Calculated properties

Formula; Symmetry; System; Functional; Remark; Result
wurtzite OZn; -; Au on the Zn site (Au_Zn), orientational average, Au in an off-center position, net defect charge +1, free-carrier scattering omitted; HSE06 (partly with r2SCAN force constants) + T-matrix and Boltzmann transport; "the same calculation in r2SCAN missed its lab check on dopants that give free carriers; the defect's scattering is probably a little low"; "lattice thermal conductivity at room temperature for a defect concentration of 1 × 10¹⁷ cm⁻³ 54.0 W/m-K; κL at room temperature with 1 × 10¹⁸ defects/cm³ 53.0 W/m-K; lattice thermal conductivity (LTC) with 1 × 10^19 defects/cm^3 at room temperature 46.1 W/m-K; lattice thermal conductivity κL (300 K, 1e20 defects/cm³) 28.0 W/m-K; lattice thermal conductivity κL (300 K, 1e21 defects/cm³) 10.4 W/m-K"
sphalerite TeZn; -; vacancy on Te's site, 1E20 defects/cc, defect charge +2, free-carrier scattering off; HSE06 (partly with r2SCAN force constants) + T-matrix and Boltzmann transport; "the same calculation in r2SCAN missed its lab check on dopants that give free carriers; the defect's scattering is probably a little low; a lower structure may have been missed; this charge state may not be the stable one"; "phonon thermal conductivity at room temperature with mean free paths limited to 20 nm by boundary scattering 1.90 W/m-K; phonon thermal conductivity at room temperature with mean free paths limited to 100 nm by boundary scattering 3.11 W/m-K; phonon thermal conductivity at room temperature with mean free paths limited to 1000 nm by boundary scattering 4.79 W/m-K"
zinc-blende GaSb; F-43m; O on Sb's site, charge -1, O relaxed off the site, no free-carrier scattering; PBEsol (partly with r2SCAN force constants) + T-matrix and Boltzmann transport; "the same calculation in r2SCAN missed its lab check on dopants that give free carriers; the defect's scattering is probably a little low; from a small supercell, whose images affect the defect strongly; the host's gap nearly or wholly closes in this functional; sensitive to a small gap between the defect's levels"; "lattice thermal conductivity at room temperature for a defect concentration of 1 × 10¹⁷ cm⁻³ 29.7 W/m-K; κL at room temperature with 1 × 10¹⁸ defects/cm³ 28.1 W/m-K; lattice thermal conductivity (LTC) with 1 × 10^19 defects/cm^3 at room temperature 20.8 W/m-K; lattice thermal conductivity κL (300 K, 1e20 defects/cm³) 9.65 W/m-K; lattice thermal conductivity κL (300 K, 1e21 defects/cm³) 3.20 W/m-K"
α-Ga2O3; R-3c; P on O's site, charge +5, P relaxed off the site, like an interstitial beside a vacancy, no free-carrier scattering, 1e20 defects/cm³, averaged over directions; PBEsol (partly with r2SCAN force constants) + T-matrix and Boltzmann transport; "the same calculation in r2SCAN missed its lab check on dopants that give free carriers; the defect's scattering is probably a little low"; "phonon thermal conductivity at room temperature with mean free paths limited to 20 nm by boundary scattering 4.17 W/m-K; phonon thermal conductivity at room temperature with mean free paths limited to 100 nm by boundary scattering 5.54 W/m-K; phonon thermal conductivity at room temperature with mean free paths limited to 1000 nm by boundary scattering 7.59 W/m-K"
tetragonal GeO2; -; interstitial Mg (Mg_i), q = +2, defect density 1×10²⁰ cm⁻³, without phonon-carrier scattering, orientational average; r2SCAN + T-matrix and Boltzmann transport; "this method missed its lab check on dopants that give free carriers; the defect's scattering is probably a little low"; phonon thermal conductivity at room temperature including only the defect's force-constant perturbation and not its mass 33.7 W/m-K
GaInO4Zn; R3m, No. 160; interstitial B (B_i), ordered approximant, net defect charge +3 e, 1×10²⁶ defects/m³, e-ph scattering omitted; r2SCAN + T-matrix and Boltzmann transport; "this method missed its lab check on dopants that give free carriers; the defect's scattering is probably a little low; the real, disordered material conducts heat much less well"; "κL (⊥ c, 300 K) 15.9 W/m-K; κph(300 K) along c 11.0 W/m-K"
zinc blende AsGa; -; W on the Ga site (W_Ga), uncharged, spin magnetic moment 1 μB; r2SCAN + T-matrix and Boltzmann transport; "this method missed its lab check; leaves out scattering by the defect's spin or reorientation; rough, as the forces aren't linear in the displacement; the force constants are rough; sensitive to a small gap between the defect's levels"; "lattice thermal conductivity at room temperature for a defect concentration of 1 × 10¹⁷ cm⁻³ 42.5 W/m-K; κL at room temperature with 1 × 10¹⁸ defects/cm³ 42.1 W/m-K; lattice thermal conductivity (LTC) with 1 × 10^19 defects/cm^3 at room temperature 38.7 W/m-K; lattice thermal conductivity κL (300 K, 1e20 defects/cm³) 25.3 W/m-K; lattice thermal conductivity κL (300 K, 1e21 defects/cm³) 10.1 W/m-K"
AlSb; F-43m; interstitial Fe, charge +1, 3 unpaired electrons, no free-carrier scattering, 1e20 defects/cm³; r2SCAN + T-matrix and Boltzmann transport; "this method missed its lab check on dopants that give free carriers; the defect's scattering is probably a little low; leaves out scattering by the defect's spin or reorientation"; phonon thermal conductivity at room temperature including only the defect's force-constant perturbation and not its mass 40.1 W/m-K
4H-CSi; -; interstitial Co (Co_i), 4H polytype, charge state +1, spin S = 2/2, scattering by free carriers excluded, orientationally averaged; PBEsol (partly with r2SCAN force constants) + T-matrix and Boltzmann transport; "the same calculation in r2SCAN missed its lab check on dopants that give free carriers; the defect's scattering is probably a little low; leaves out scattering by the defect's spin or reorientation; rough, as it's largely extrapolated to long waves"; lattice thermal conductivity κL (300 K, 1e21 defects/cm³) 71.0 W/m-K
cubic BAs; F-43m; interstitial Co, charge +1, 2 unpaired electrons, no free-carrier scattering; r2SCAN + T-matrix and Boltzmann transport; "this method missed its lab check on dopants that give free carriers; leaves out scattering by the defect's spin or reorientation"; "lattice thermal conductivity at room temperature for a defect concentration of 1 × 10¹⁷ cm⁻³ 1420 W/m-K; κL at room temperature with 1 × 10¹⁸ defects/cm³ 1150 W/m-K; lattice thermal conductivity (LTC) with 1 × 10^19 defects/cm^3 at room temperature 499 W/m-K; lattice thermal conductivity κL (300 K, 1e20 defects/cm³) 151 W/m-K; lattice thermal conductivity κL (300 K, 1e21 defects/cm³) 61.4 W/m-K"
C; Fd-3m, No. 227; substitutional I (I_C), 1 × 10²⁰ cm⁻³ defects in the +2 charge state, 1 unpaired electron each, excluding scattering by free carriers; r2SCAN + T-matrix and Boltzmann transport; "this method missed its lab check on dopants that give free carriers; leaves out scattering by the defect's spin or reorientation"; "phonon thermal conductivity at room temperature with mean free paths limited to 20 nm by boundary scattering 56.7 W/m-K; phonon thermal conductivity at room temperature with mean free paths limited to 100 nm by boundary scattering 130 W/m-K; phonon thermal conductivity at room temperature with mean free paths limited to 1000 nm by boundary scattering 201 W/m-K"
monoclinic HfO2; P21/c; interstitial F, charge -1, no free-carrier scattering, 1e20 defects/cm³, averaged over directions; PBEsol (partly with r2SCAN force constants) + T-matrix and Boltzmann transport; "the same calculation in r2SCAN missed its lab check on dopants that give free carriers; the defect's scattering is probably a little low; the host's anharmonic force constants fit less well than usual"; phonon thermal conductivity at room temperature including only the defect's force-constant perturbation and not its mass 10.9 W/m-K
zinc blende SeZn; -; Sb on the Zn site (Sb_Zn), 1E20 defects/cc, defect charge +1, free-carrier scattering off; r2SCAN + T-matrix and Boltzmann transport; "this method missed its lab check on dopants that give free carriers; the defect's scattering is probably a little low"; κ_lat at room temperature with the defect modeled as a pure force-constant perturbation 9.70 W/m-K
wurtzite AlN; -; Ni on the Al site (Ni_Al), 1 × 10^20 defects per cm^3, each with charge -1 and 2 unpaired electrons, no phonon scattering by free carriers; HSE06 (partly with r2SCAN force constants) + T-matrix and Boltzmann transport; "the same calculation in r2SCAN missed its lab check on dopants that give free carriers; the defect's scattering is probably a little low; leaves out scattering by the defect's spin or reorientation; from a small supercell, whose images affect the defect strongly; the force constants are rough"; "κL (⊥ c, 300 K) 117 W/m-K; κph(300 K) along c 126 W/m-K"
bixbyite In2O3; -; Si on the O site (Si_O), 1E20 defects/cm3 of charge +4, Si shifted off its lattice site (interstitial-like, adjacent vacancy), phonon scattering by carriers not included; HSE06 (partly with r2SCAN force constants) + T-matrix and Boltzmann transport; "the same calculation in r2SCAN missed its lab check on dopants that give free carriers; the defect's scattering is probably a little low"; "phonon thermal conductivity at room temperature with mean free paths limited to 20 nm by boundary scattering 2.62 W/m-K; phonon thermal conductivity at room temperature with mean free paths limited to 100 nm by boundary scattering 3.40 W/m-K; phonon thermal conductivity at room temperature with mean free paths limited to 1000 nm by boundary scattering 4.81 W/m-K"
zinc blende GeSi; -; Au on the Si site (Au_Si), ordered approximant, net defect charge +1 e, 1×10²⁶ defects/m³, e-ph scattering omitted; PBEsol (partly with r2SCAN force constants) + T-matrix and Boltzmann transport; "the same calculation in r2SCAN missed its lab check on dopants that give free carriers; rough, as its electronic state depends on the k-points; the real, disordered material conducts heat much less well; the force constants are rough"; "phonon thermal conductivity at room temperature with mean free paths limited to 20 nm by boundary scattering 6.01 W/m-K; phonon thermal conductivity at room temperature with mean free paths limited to 100 nm by boundary scattering 10.0 W/m-K; phonon thermal conductivity at room temperature with mean free paths limited to 1000 nm by boundary scattering 13.1 W/m-K"
wurtzite GaN; P63mc; Li on Ga's site, neutral, 2 unpaired electrons, 1e20 defects/cm³, averaged over directions; HSE06 (partly with r2SCAN force constants) + T-matrix and Boltzmann transport; "the same calculation in r2SCAN missed its lab check; leaves out scattering by the defect's spin or reorientation; the change in the bonds probably reaches beyond the atoms calculated; from a small supercell, whose images affect the defect strongly; rough, as its distortion may be an artifact of one k-point"; "κ_lat at room temperature with the defects modeled as pure mass disorder 167 W/m-K; κ_lat at room temperature with the defect modeled as a pure force-constant perturbation 78.9 W/m-K"
zinc blende AsIn; F-43m, No. 216; Cr on the In site (Cr_In), 1 × 10^20 defects per cm^3, each with charge +1 and 2 unpaired electrons, no phonon scattering by free carriers; PBEsol (partly with r2SCAN force constants) + T-matrix and Boltzmann transport; "the same calculation in r2SCAN missed its lab check on dopants that give free carriers; leaves out scattering by the defect's spin or reorientation; the host's gap nearly or wholly closes in this functional; sensitive to a small gap between the defect's levels"; κ_lat at room temperature with the defects modeled as pure mass disorder 17.9 W/m-K
α-Al2O3; R-3c; V on Al's site, charge +2, no free-carrier scattering, 1e20 defects/cm³, averaged over directions; r2SCAN + T-matrix and Boltzmann transport; "this method missed its lab check on dopants that give free carriers; the defect's scattering is probably a little low"; κ_lat at room temperature with the defect modeled as a pure force-constant perturbation 34.5 W/m-K
zinc blende InP; F-43m, No. 216; Cl on the P site (Cl_P), neutral, Cl relaxed off-center, resembling a vacancy-interstitial pair; PBEsol (partly with r2SCAN force constants) + T-matrix and Boltzmann transport; "the same calculation in r2SCAN missed its lab check; rough, as it's largely extrapolated to long waves; rough, as an atom is too loosely held to be harmonic"; lattice thermal conductivity κL (300 K, 1e21 defects/cm³) 4.00 W/m-K